Simulation summary

Task: estimate the r²SCAN with HSE06 band edges result for the Sc₃In–AlGaN₂(0001) interface (remark: this method failed its lab check).
Answer: electron barrier 1.81 eV and hole barrier 2.37 eV

Q: What does r²SCAN+rVV10 with HSE06 band edges give for Fm-3m NiSi₂(110) on a Cmcm Ta₃N₅(001) substrate (remark: this method failed a lab check: a barrier's change between two metals on one substrate)?
A: The electron barrier is 0.95 eV and the hole barrier is 1.28 eV.

Q: What does r²SCAN with HSE06 band edges give for the Au₃Cu–CdS(000-1) interface (remark: this method failed its lab check)?
A: The electron barrier is 0.45 eV and the hole barrier is 1.72 eV.

Task: estimate the r²SCAN+rVV10 with HSE06 band edges result for P63/mmc Sr(10-11) on P-4m2 Si3Ge(210) [diamond structure (310)] (remark: this method failed a lab check: a barrier's change between two metals on one substrate).
Answer: electron barrier 0.53 eV and hole barrier 0.30 eV

Task: estimate the r²SCAN+rVV10 with HSE06 band edges result for P6₃/mmc Ru₂B₃(10-12) on a Pmc2₁ ScAlN₂(010) [wurtzite (10-10)] substrate (remark: this method failed a lab check: a barrier's change between two metals on one substrate).
Answer: electron barrier 2.01 eV and hole barrier 2.20 eV

Q: What does r²SCAN+rVV10 with HSE06 band edges give for C2/c Cu₆Sn₅(100) on a R-3c ScBO₃(10-14) substrate (remark: this method failed a lab check: a barrier's change between two metals on one substrate)?
A: The electron barrier is 2.02 eV and the hole barrier is 4.30 eV.

Q: What does r²SCAN with HSE06 band edges give for Ni2Si on Si(111), with segregated Ir (remark: this method failed its lab check)?
A: The electron barrier is 0.39 eV and the hole barrier is 0.73 eV.

Q: What does r²SCAN+rVV10 with HSE06 band edges give for baddeleyite-type HfO₂(111) with a Sr(111) overlayer?
A: The electron barrier is 0.94 eV.

Task: estimate the r²SCAN with HSE06 band edges result for the NbAl₃–Ga₂AsSb(001) interface (remark: this method failed its lab check).
Answer: electron barrier 0.06 eV and hole barrier 0.36 eV

Q: What does r²SCAN+rVV10 with HSE06 band edges give for Fm-3m Cu(110) on a R3m RbIO₃(11-20) substrate (remark: this method failed a lab check: a barrier's change between two metals on one substrate)?
A: The electron barrier is 0.52 eV and the hole barrier is 3.07 eV.

Task: estimate the r²SCAN+rVV10 with HSE06 band edges result for P6₃/mmc V₂AlC(0001) on an I4/m XeIF₇(112) substrate (remark: this method failed a lab check: a barrier's change between two metals on one substrate).
Answer: electron barrier 1.85 eV and hole barrier 2.85 eV

Q: What does r²SCAN with HSE06 band edges give for the TiOs–ZnO(0001) interface (remark: this method failed its lab check)?
A: The electron barrier is -0.68 eV and the hole barrier is 3.18 eV.